DFT results

Crystal  Space group  System  Theory  Median phonon mean free path for heat conduction [nm]  κ-weighted median phonon speed [km s⁻¹]  Median τ of heat-carrying phonons [ps]
BaCa₂As₂  P3̄m1  evaluated at temperature T = 300 K  r²SCAN+rVV10  35  2.2  14
NaZnP  P4/nmm  evaluated at temperature T = 300 K  r²SCAN  18  2.5  6.3